{"formula": "Pt15GaSi24", "sg": "P3m1", "xc": "r2SCAN", "E_f [eV/atom]": -0.5}
{"formula": "Ca2AlNbO6", "sg": "P21/c", "xc": "HSE06", "calculated energy band gap [eV]": 5.1}
{"formula": "layered hexagonal MgMoN₂", "xc": "r2SCAN", "remark": "no self-trapped carrier was found", "hole self-trapping energy [eV]": 0.00}
{"formula": "SmCrGeO5", "sg": "Pbam", "case": "(010) surface", "xc": "r²SCAN+U", "remark": "may be polar", "γ_surf [J/m2]": 1.8}
{"formula": "KDyZnO₃(010) slab", "sg": "Cmcm", "xc": "r2SCAN", "remark": "4f levels left out", "ionization potential [eV]": 3.8}
{"formula": "Ti₃InC₄(111) slab", "sg": "Pm3̄m", "xc": "r2SCAN", "γ_surf [J/m2]": 1.1}
{"formula": "Sc₂Au₂Tl(100) slab", "sg": "P4/mbm", "xc": "r²SCAN+rVV10", "work function φ [eV]": 4.3}
{"formula": "La₂Al₇(101̄) slab", "sg": "C2/m", "xc": "r2SCAN", "γ_surf [J/m2]": 1.0}
{"formula": "ScNb₂O₆(110) slab", "sg": "P4₂/mnm", "xc": "r2SCAN", "γ_surf [J/m2]": 0.7}
{"formula": "Bi₁₆ZrO₁₉(SO₃)₇", "sg": "P1", "xc": "HSE06", "magnetic moment per atom [Bohr magnetons per atom]": 0.0}
{"formula": "Ti₃MoGa₂", "sg": "Cmmm", "case": "hydrogen interstitial defect", "xc": "r2SCAN", "E_bind (single H interstitial) [eV]": 0.39, "excess volume of the cell with one added H atom over the pristine cell [Å³]": 2.4, "total magnetic moment of the cell with one extra H atom relative to the pristine cell [μ_B]": 0.00}
{"formula": "CaIn", "sg": "Pm-3m", "xc": "r²SCAN+rVV10", "magnetic moment per atom [Bohr magnetons per atom]": 0.0}
{"formula": "SrMn₂As₂", "sg": "I4/mmm", "xc": "HSE06", "calculated min. direct gap [eV]": 1.38}
{"formula": "PbZrO₄", "sg": "P2₁", "xc": "HSE06", "calculated min. direct gap [eV]": 2.77, "calculated band gap in the presence of spin-orbit coupling [eV]": 2.72}
{"formula": "SrCrTeO₆", "sg": "P312", "xc": "r2SCAN", "bulk modulus B [GPa]": 105}
{"formula": "Co₂AlGe", "sg": "Fm3̄m", "xc": "r2SCAN", "ρ_calc [g cm⁻³]": 7.85, "decomposition energy ΔEd (compound minus competing phases) [meV per atom]": 56, "cohesive energy [eV/atom]": 4.50, "electronic DOS g(EF) [per eV per atom]": 0.27}
{"formula": "TbTaO4", "sg": "P2/c", "xc": "HSE06", "remark": "4f moments left out", "magnetic moment per atom [Bohr magnetons per atom]": 0.0}
{"formula": "CdAlBiTe", "sg": "R3m", "xc": "HSE06+D3", "calculated min. direct gap [eV]": 0.88, "calculated band gap in the presence of spin-orbit coupling [eV]": 0.32, "ρ_calc [g cm⁻³]": 6.22}
{"formula": "RbGaSn₃", "sg": "I4mm", "xc": "r²SCAN+rVV10", "E_f [eV/atom]": -0.2}
{"formula": "In₃₁MoO₃₂", "sg": "I4mm", "xc": "r2SCAN", "E_f [eV/atom]": -1.5}
{"formula": "K2Cr4O13", "sg": "Pc", "xc": "r²SCAN+U", "bulk modulus B [GPa]": 16}
{"formula": "AgVOF₄(001) slab", "sg": "P2₁/c", "xc": "the study of adsorption in HSE06 (starting from r²SCAN's structures)", "adsorption energy E_ads of CO calculated with the HSE06 hybrid functional [eV]": -0.29}
{"formula": "HfTi2O6", "sg": "Pbcn", "case": "neutral O vacancy", "xc": "r2SCAN", "net magnetic moment of the vacancy supercell relative to the pristine supercell [μ_B]": 0.00}
{"formula": "Ti₃Rh₂Cd₃", "sg": "P6̄2m", "xc": "r2SCAN", "ρ_calc [g cm⁻³]": 8.29, "decomposition energy ΔEd (compound minus competing phases) [meV per atom]": 29, "cohesive energy [eV/atom]": 3.93, "electronic DOS g(EF) [per eV per atom]": 0.52}